Computed values

| compound | space group | system | method | remark | result |
|---|---|---|---|---|---|
| NbP (niobium phosphide) | I41md, #109 | freestanding (112) thin film (t = 1.75 nm), 16 atomic layers thick, inequivalent surfaces, Nb termination on top | PBEsol on rescaled r2SCAN geometries | not checked against measurements | energy per atom relative to the bulk crystal at 0 K 0.267 eV/atom; energy relative to bulk, normalised to the nominal surface area (T = 0 K) 2.37 J m⁻² |
| amorphous In-Ga-O with In:Ga = 3:1 | - | O atom (bonded to 4 In at 2.07 to 2.29 Å), defect-free quenched configuration #8 | DFT-r2SCAN | such values missed their lab check; a learned potential made the glass | ¹⁷O quadrupolar coupling constant C_Q 2.16 MHz; quadrupole asymmetry parameter η 0.31 |